Calculated properties

At the HSE06 ΔSCF on r2SCAN+rVV10 geometries level, a surface N atom (bonded to 2 H and Si, and to Hf of the adsorbate; donating an H bond to N; level with the adsorbate-free surface's top heavy atom; one of 2 alike) beside the adsorbed product of the step Hf-N-H* + TiCl4 → Hf-N-TiCl3* + HCl (earlier: HfCl4 binds at N-H and loses Cl as HCl, then NH3 replaces the grafted group's Cl with NH2, releasing HCl (three times)) on β-Si₃N₄(0001) surface with 6.0 NH₂ and 6.0 NH groups per nm² (coverage 0.67 per nm²) (remark: its lab check passed, but had no case like this; the product may have lower forms) shows a N 1s BE (vs. E_vac of the adsorbate-free surface, one-point calibration to experiment) of 402.26 eV and a N 1s chemical shift referenced to the substrate's own N 1s line of 1.82 eV.

According to r2SCAN meta-GGA, Si migration by the vacancy mechanism in HfC (space group Fm-3m) (on Hf's site, paired with a vacancy of Hf) (remark: not checked against measurements) has a binding energy of the solute–vacancy pair (positive values mean binding) of 1.90 eV.

At the r2SCAN meta-GGA level, an O atom (bonded to 3 In and 1 Ga; 3.72 Å from the defect) at an O vacancy holding two H (charge +2; as one H on metal and a hydroxyl; the missing O was bonded to 1 In and 2 Zn; nearest metals Zn at 1.9 Å, Zn at 2.0 Å, In at 2.1 Å, In at 3.3 Å and Ga at 3.4 Å) in amorphous multicomponent oxide with In, Ga and Zn cations in a mole ratio of 3:1:2 (remark: such values missed their lab check; a learned potential made the glass) shows a ¹⁷O C_Q of 1.66 MHz and a η_Q of 0.32.

According to r2SCAN molecular dynamics, the recoil ejection of Si from the surface of Si(100)-(2×1), with one OH and one H on each dimer, and every OH on the same side of the row (kick along the outward normal to the Si atom, which has 4 Si-Si bonds to the surface and lies 3.26 Å below the highest atom, 1.18 nm² cell at 0 K, one trajectory after a recoil of 14.11 eV) has a normal component of the Si kinetic energy after 53.76 fs of 3.18 eV, a normal component of the Si kinetic energy after 65.36 fs of 2.62 eV, a normal component of the Si kinetic energy after 77.36 fs of 2.16 eV, a normal component of the Si kinetic energy after 90.86 fs of 1.80 eV, a normal component of the Si kinetic energy after 105.86 fs of 1.59 eV and a normal component of the Si kinetic energy after 120.86 fs of 1.48 eV.

According to r2SCAN molecular dynamics, one impact of a neutral 25 eV Ar atom on hydroxylated monoclinic HfO2(-111), with 2.3 terminal OH and 2.3 bridging OH per nm², after adding 6.1 HF per nm² (incident along the normal, aimed at a point 0.1 Å from the highest Hf atom, on a line that passes 1.56 Å from H 0.9 Å above the top and 1.62 Å from H 0.8 Å above the top, slab at 0 K, depths below the host's highest atom, negative above it) (remark: the total energy wasn't well conserved; one trajectory, not a mean) has a potential energy change at 42.8 fs of 5.24 eV, a potential energy change at 58.7 fs of 6.30 eV, a potential energy change at 96.1 fs of 12.99 eV, a potential energy change at 160.9 fs of 14.55 eV, a potential energy change at 282.1 fs of 11.47 eV and a potential energy change at 362.7 fs of 11.54 eV.

At the r2SCAN meta-GGA level, a Ga vacancy with added H near the interface of amorphous SiO2 on β-Ga2O3(-201) (2.5 Å into the β-Ga2O3 from interface 1) (remark: one site in one model; includes a wider rearrangement of the stack; not checked against measurements) shows a binding energy of H relative to a free H atom (positive if bound), charge state +1 before and after binding of 4.57 eV, a binding energy of H relative to a free H atom (positive if bound), charge state 0 before and after binding of 4.69 eV and a binding energy (positive if bound) relative to a free H atom (Fermi level at the VBM of β-Ga2O3) of 4.99 eV.

At the PW6B95-D3(BJ)//ωB97X-D3(BJ) level, the gas-phase abstraction Rh(EtCp)(cod) + H → Rh(cyclo[C(CH2CH2)CHCHCHCH])(cod) + H2 (cod: 1,5-cyclooctadiene) (remark: the same calculation in ωB97M-V missed its lab check on transition metals' reaction enthalpies) shows a heat of reaction ΔH at 298 K of -9.9 kJ/mol.

According to HSE06 hybrid DFT, the Zn_Al-Vac_Al complex in α-Al₂O₃ (space group R3̄c, rhombohedral) (charge -1, spin 3/2, about C1 symmetry, nucleus: O with 4 Al at 1.86 to 2.07 Å, 2.28 Å from the atom with the most spin) (remark: the ground state is unsure) has an isotropic hyperfine interaction with the oxygen-17 nucleus of -11.3 MHz, an axial component of the ¹⁷O hyperfine tensor, (A∥ − A_iso)/2 of -8.20 MHz, an eQV_zz/h at the ¹⁷O nucleus of 3.39 MHz, a quadrupolar asymmetry parameter η_Q of 0.70, a Voronoi atomic spin population ρ of 0.141 electrons and an atomic s spin population ρ_s (PAW sphere) of 0.005 electrons.

At the r2SCAN ΔSCF on HSE06 geometries level, an O atom (bonded to 3 Al at 1.82 to 1.85 Å; 1.5 Å from the defect's centre; 3.7 Å into the amorphous Al2O3 from the interface at the Ga face (0001) of Al0.25Ga0.75N) at an O vacancy (charge +2; 2.7 Å into the amorphous Al2O3 from the interface at the Ga face (0001) of Al0.25Ga0.75N) in a stack of Al2O3 on Al0.25Ga0.75N(0001) (remark: atoms' shifts narrowly missed their lab check; one small model of the interface; the glass has partly ordered) shows an oxygen 1s binding energy minus its average over the interior of the amorphous Al₂O₃ lacking the defect of 1.34 eV.

According to r2SCAN+rVV10, polar Pca2₁ HfO₂ containing Sc on 6.25% of cation sites together with compensating O-site vacancies on 1.56% of O sites ((111) film at -2% biaxial strain, one quasi-random Hf30Sc2O63 cell, uniform polarization reversal with the polar and spacer layers swapping roles) has a V‡ per cation site of 32.66 Å^3 and a theoretical bandgap (at the transition state) of 4.40 eV.

According to PW6B95-D3(BJ)//ωB97X-D3(BJ), an intermediate in the gas-phase ligand-exchange reaction TaI₅ + BCl₃ → TaClI₄ + BCl₂I (singlet, with both the old and the new bonds) (remark: not checked against measurements) has a relative enthalpy ΔH at 298 K (isolated reactants taken as zero) of -1.2 kJ/mol.

At the rev-vdW-DF2 level, Ta(CH₃)₃Cl₂* dissociation into Ta(CH₂)(CH₃)₂Cl₂* and H* on Si-terminated TaSi₂(101̄2) with 6.5 preadsorbed I atoms per nm² (1.53 nm² cell) (remark: this method missed its lab check on clean surfaces' barriers; the surface itself rearranges; the layer rearranges into a higher form than its reference, and a lower one may exist; the search may have missed a lower arrangement of the layer; it binds differently on the clean surface) shows a transition-state energy relative to that on the clean surface, both referenced to the gas phase of 2.53 eV.

According to r2SCAN+rVV10, a C atom (in C11H10Co2O5; bonded to 2 C and 2 Co) of the adsorbed product of the step CCTBA → CO* + C11H10Co2O5* (CCTBA dissociates at its Co-C bond) on clean (111) surface of copper (coverage 1.14 per nm²) (remark: the product may have lower forms) has a smallest bond length d(C–C) of 1.33 Å, a maximum C–C bond length of 1.51 Å, a minimum bond distance r_min(C–Co) of 1.93 Å, a longest C–Co bond length of 2.16 Å and a height along the surface normal, measured from the adsorbate-free slab's topmost heavy atom of 3.6 Å.

At the LAK on r2SCAN geometries level, an O atom (bonded to 4 Zn; 3.16 Å from the defect) at interstitial H (charge +1; as a hydroxyl; nearest metals Zn at 2.4 Å, Zn at 2.4 Å, Zn at 2.5 Å, Zn at 2.7 Å and In at 2.7 Å) in amorphous multicomponent oxide with In, Ga and Zn cations in a mole ratio of 1:1:4 (remark: such values missed their lab check; a learned potential made the glass; the sign means little, as η is near 1) shows a ¹⁷O C_Q of 2.01 MHz.

According to r2SCAN+rVV10, a surface P atom (bonded to H and 3 In; 0.4 Å below the adsorbate-free surface's top heavy atom) beside the adsorbed product of the step MeOH → OMe* + H* (MeOH dissociates at a bond to H) on clean InP(110) slab (coverage 0.68 per nm²) (remark: the product may have lower forms) has a length of the P–H bond of 1.42 Å, a minimum bond distance r_min(P–In) of 2.53 Å and a longest P–In bond length of 2.64 Å.

At the transition-state theory with Eckart tunneling on PW6B95-D3(BJ)//ωB97X-D3(BJ) level, the gas-phase protolysis Ta(CH3O)(CH3)2Cl2 + CH3OH → Ta(CH3O)2(CH3)Cl2 + CH4 (remark: the same calculation in ωB97M-V missed its lab check on rates) shows a log10 k at 100 °C (high-pressure limit, k in cm³ molecule⁻¹ s⁻¹) of -18.2, a log10 k at 200 °C (high-pressure limit, k in cm³ molecule⁻¹ s⁻¹) of -17.7, a log10 k at 300 °C (high-pressure limit, k in cm³ molecule⁻¹ s⁻¹) of -17.2 and a log10 k at 400 °C (high-pressure limit, k in cm³ molecule⁻¹ s⁻¹) of -16.9.